DFT results

hybrid DFT (HSE06) predicts that amorphous indium gallium oxide (In:Ga = 1:1 in atomic ratio) with interstitial hydrogen (180-atom supercell, sample 6, E_F at the CBM, referenced to ½H2) (remark: a learned potential made the glass; not checked against measurements) has a minimum formation energy among the sites for charge +1 of -1.03 eV and a formation energy E_f at the most favorable site for charge -1, with the -1 state restricted to the hydride of 0.96 eV. rev-vdW-DF2 predicts that N on Te's site in free-standing monolayer GaTe (remark: a lower bound, as the guest's own compounds aren't counted; not checked against measurements) has an E_f (q = 0, Ga-rich, μ_N from N2 gas) of 1.19 eV and an E_f (q = 0, Te-rich, μ_N from N2 gas) of 1.77 eV.